Calculated properties

compound & symmetry & theory & formation energy [eV/atom] \\
\hline
C10H4ClNO2S2 & Pnma & r2SCAN+rVV10 & -0.09 \\
CaGa$_2$NiPd & I-4m2, no. 119 & r²SCAN & -0.58 \\
Rh$_3$Sr & R-3m, no. 166 & r²SCAN & -0.18 \\
TaRhAu2 & I-4m2 & r²SCAN & -0.22 \\
Br$_8$Ca$_2$SnSr & P2/m, no. 10 & r2SCAN+rVV10 & -1.93 \\
In$_3$La$_5$Y & P6$_3$/mcm, no. 193 & r²SCAN & -0.48 \\
AsAu$_5$Sr$_6$ & Immm, no. 71 & r²SCAN & -0.87 \\
CoFeV$_2$Zr$_2$ & Amm2, no. 38 & r²SCAN & -0.11 \\